Calculated properties

amorphous phase of In-Ga-Zn-O with 1:3:2 cation stoichiometry, O atom (of those within 4 Å) whose 1s level changes most at an O vacancy holding one H (charge -1; with two electrons trapped on metals) by LAK ΔSCF on r2SCAN geometries (remark: not checked against measurements; a learned potential made the glass; some sites may ionize in a larger cell; some sites aren't minima in HSE06; some sites include a lasting rearrangement of the glass; most sites are probably less stable than at charge +1) => scatter (1σ) of the core-level O 1s binding-energy shift (over 26 sites) 0.43 eV